Calculated properties

bare Ta(110) surface, Br atom (bonded to 4 Ta of the surface) of reacted HBr (split into Br (on Ta) and H (on Ta)), coverage = 0.81/nm2 | r²SCAN ΔSCF on r²SCAN+rVV10 geometries (remark: not checked against measurements; other products may be lower) | core-level Br 3d5/2 binding-energy shift (relative to Br bonded to H in gaseous HBr, after adding the adsorbate-free surface's work function) -2.37 eV | initial-state part of the Br 3d5/2 shift (relative to Br bonded to H in gaseous HBr, after adding the adsorbate-free surface's work function) 1.51 eV | final-state (screening) part of the Br 3d5/2 shift (relative to Br bonded to H in gaseous HBr, after adding the adsorbate-free surface's work function) -3.88 eV
a-In-Ga-O (cation ratio In:Ga = 1:1), O atom (neighbours Ga at 1.90 Å (which has 5 O), In at 2.13 Å (5 O), In at 2.14 Å (6 O), In at 2.38 Å (7 O)), melt-quench model no. 8, without defects, 1 eV smearing, energy calibration from the experimental ZnO peak position | r²SCAN with a full core hole (remark: not checked against measurements; a learned potential made the glass) | peak cross-section of the O K-edge absorption (1st of 2 peaks) 1.13 Mb | peak cross-section of the O K-edge absorption (2nd of 2 peaks) 0.85 Mb
free-standing (001) slab of polar orthorhombic (Pca21) ZrO2 with 8 cation layers, 1 O²⁻ relocated to the positive face from the negative face for every 53 Å², 1 by 2 surface cell, polar direction parallel to c | r²SCAN+rVV10 (remark: not checked against measurements) | vacuum level at the polarization's positive face minus that at its negative face -0.43 eV
amorphous In-Ga-Zn oxide (In:Ga:Zn = 1:3:2), O atom (bonded to 2 Ga and 1 Zn; 2.93 Å from the defect) at interstitial H (charge -1; as a hydroxyl; nearest metals Ga at 2.3 Å, Zn at 2.4 Å, Zn at 2.7 Å, In at 2.8 Å and Ga at 2.8 Å) | HSE06 on r²SCAN geometries (remark: such values missed their lab check; a learned potential made the glass; metals trap two of the electrons, and in HSE06 such forms are almost never as stable as charge +1; includes a lasting rearrangement of the glass) | quadrupole coupling C_Q of ¹⁷O 5.30 MHz
zinc-blende CdTe, phosphorus-on-tellurium substitution, charge -1, Td symmetry, local vibrational mode: the only one, 3-fold degenerate | RPBE at r²SCAN's lattice | harmonic wavenumber (64-site cell, one k-point) 303 cm-1
bare NiAl(110), ordered monolayer of the phosphonic acid C6H7O3P (R-PO(OH)2 → RPO3H* + ½ H2, R = phenyl), 4.33 molecules per nm², 2 per cell | rev-vdW-DF2 (remark: not checked against measurements) | reaction energy per molecule (from the uncoated surface and the gas, negative if favourable) -2.55 eV | reaction energy per area (from the uncoated surface and the gas, negative if favourable) -11.0 eV/nm² | work function of the uncoated surface 4.90 eV
zinc-blende InP in F-43m, cubic, sulfur–hydrogen complex (S_P–H_i), global-minimum configuration found for each charge state | HSE06 (remark: the pair may not be bound) | change in formation energy at a hydrostatic volume change of -1.5% (charge +2, Fermi level at the valence band top) 120 meV | change in formation energy at a hydrostatic volume change of +1.5% (charge +2, Fermi level at the valence band top) -118 meV | change in formation energy at +2% biaxial strain in the (001) plane in the most favourable orientation (charge +2, Fermi level at the valence band top) 86 meV | change in formation energy at -1% strain under uniaxial stress along [110] in the most favourable orientation (charge +2, Fermi level at the valence band top) 127 meV | change in formation energy at +1% strain under uniaxial stress along [110] in the most favourable orientation (charge +2, Fermi level at the valence band top) 13 meV
a-Ga-Zn-O (cation ratio Ga:Zn = 5:1), O atom (bonded to 2 Ga and 1 Zn; 1.83 Å from the defect) at interstitial H (charge +1; as a hydroxyl; nearest metals Ga at 2.3 Å, Zn at 2.4 Å, Zn at 2.8 Å, Ga at 3.0 Å and Ga at 3.3 Å) | HSE06 on r²SCAN geometries (remark: such values missed their lab check; a learned potential made the glass) | quadrupole coupling C_Q of ¹⁷O 4.58 MHz
diamond cubic Si in Fd-3m, cubic, gold–nitrogen complex (Au_Si–N_Si), μ_tot(q = 0) = 2 μB, μ_tot(q = -1) = 1 μB | r²SCAN + one-dimensional multiphonon theory with HSE06 coupling (remark: the spin is unsure; from an extrapolated curve; such values missed their lab check badly, and real capture can be far faster) | direct multiphonon capture cross-section at 300 K (electron capture at charge 0) 3.3e-17 cm²
gaseous SnCpCl3, name: trichloro(cyclopentadienyl)tin | G0W0@ωB97X-D3(BJ)//ωB97X-D3(BJ) (remark: not checked against measurements) | binding energy of occupied level 2 (counted from the highest, with levels of like energy grouped) 10.3 eV | binding energy of occupied level 3 (counted from the highest, with levels of like energy grouped) 11.8 eV | binding energy of occupied level 4 (counted from the highest, with levels of like energy grouped) 12.2 eV | binding energy of occupied level 5 (counted from the highest, with levels of like energy grouped) 13.3 eV | binding energy of occupied level 6 (counted from the highest, with levels of like energy grouped) 13.6 eV | binding energy of occupied level 7 (counted from the highest, with levels of like energy grouped) 13.7 eV
amorphous mixed oxide of indium, gallium and zinc in the atomic proportions 5:1:6, Zn atom (bonded to 4 O; 3.89 Å from the defect) at an O vacancy holding one H (charge -1; as H on metal; the missing O was bonded to 2 In and 1 Ga; nearest metals Ga at 1.6 Å, In at 1.7 Å, In at 2.4 Å, Zn at 3.3 Å and Zn at 3.7 Å) | LAK on r²SCAN geometries (remark: such values missed their lab check; a learned potential made the glass; it may ionize in a larger cell; metals trap two of the electrons, and in HSE06 such forms are almost never as stable as charge +1) | quadrupole coupling C_Q of ⁶⁷Zn -23.9 MHz
Cu-Al compound CuAl2 in I4/mcm, tetragonal, freestanding 1.12 nm (101) film, 18 atomic layers thick, terminated on each side by Al 0.34 Å above the next Cu plane before relaxation, ordered top-side O adsorption at 4.3×10¹⁴ atoms/cm², [010] transport at 300 K | PBEsol on rescaled r²SCAN geometries (remark: not checked against measurements) | ballistic conductance per width 7.69 G₀/nm | ballistic conductance per cross-sectional area 0.529 ×10¹⁵ S/m² | ratio to the bulk's ballistic conductance per area 0.555 | ratio to the bulk's conductivity (at the same constant relaxation time) 0.297